Calculations on BaSrHfSnO6 (F-43m) with r2SCAN+U, at the ground state's structure yield an estimated depth of the Eu²⁺ 5d level below the conduction band minimum of 0.18 eV.